Simulation summary

compound; symmetry; lab value; functional; result
VY₂CaO₆; P1; -; r2SCAN+U; "elastic constant (C44) 65.2 GPa; elastic constant (C55) 62.9 GPa; elastic constant (C66) 67.0 GPa; elastic constant (C14) -0.9 GPa; elastic constant (C15) 11.8 GPa; elastic constant (C16) 3.4 GPa"
Ba2Ag15Sn2; R-3m; -; r²SCAN; "colour CIELAB (L*) 87; colour CIELAB (a*) 0.00; colour CIELAB (b*) 5; colour CIELAB (C*) 5"
AuLa₂As; Cmcm; -; r2SCAN+rVV10; "unscreened plasma energy of free electrons 2.74 eV; least unscreened plasma energy over polarisations 1.11 eV; lowest plasmon 11.15 eV; sunlight absorbed by an opaque piece 55 %; daylight through a 10 nm film 43 %; width of hyperbolic range 0.06 eV"
Cd₃Cs₂Cl₈; C2/m; -; r2SCAN+rVV10; "energy above hull 50 meV/atom; cohesive energy 2.95 eV/atom; density 3.53 g/cm³"
Al₈TiZr₃; R3m; -; r²SCAN; "nearest neighbours (Al–Al) 2.61 Å; nearest neighbours (Zr–Al) 3.05 Å; nearest neighbours (Ti–Al) 3.07 Å"
TlGeBrF6; P1; -; r²SCAN; volume 15 Å³/atom
Rb2TlCd2Br7; I4/mmm; -; r2SCAN+rVV10; "energy above hull 52 meV/atom; cohesive energy 2.75 eV/atom; density 4.75 g/cm³; formation energy with spin-orbit coupling -1.306 eV/atom"
Pd₉VSc₂; P4/mmm; -; r²SCAN; "mean Bader charge (Sc) 1.66 e; mean Bader charge (V) 1.29 e; mean Bader charge (Pd) -0.51 e"
BaAg2SiSe3S; P1; -; HSE; "calculated least direct gap 1.64 eV; calculated band gap with spin-orbit coupling 1.38 eV"
V₃FeS₆; P6₃22; -; r²SCAN; "nearest neighbours (V–S) 2.35 Å; nearest neighbours (Fe–S) 2.41 Å"
ZnCuRbS₂; Cmme; ZnCuRbS2 (tetragonal, I4/mmm): density = 4.34 g/cm³ (X-ray density); r²SCAN; "energy above hull 19 meV/atom; cohesive energy 3.32 eV/atom; density 3.98 g/cm³"
Pd₉V₂Zr; R3̄m; -; r²SCAN; "states at the Fermi level per eV per atom of its element (Zr 4d) 0.28; states at the Fermi level per eV per atom of its element (V 3d) 1.81; states at the Fermi level per eV per atom of its element (Pd 4d) 0.21"
BaScPt2Al; I-4m2; -; r²SCAN; "interband ε2 (3 eV) 12; interband ε2 (5 eV) 7.6"
CrErB₄; Pbam; -; r²SCAN; "elastic constant (C11) 529 GPa; elastic constant (C12) 72.2 GPa; elastic constant (C13) 70.9 GPa; elastic constant (C22) 526 GPa; elastic constant (C23) 76.6 GPa; elastic constant (C33) 413 GPa"
α-strontium metasilicate; C2/c; -; r²SCAN; "elastic constant (C44) 58.1 GPa; elastic constant (C55) 59.6 GPa; elastic constant (C66) 40.8 GPa; elastic constant (C15) 0.2 GPa; elastic constant (C25) -3.4 GPa; elastic constant (C35) 4.6 GPa"
MnRhPdPt; Pmmm; -; r²SCAN; magnetic moment 0.0 μB/atom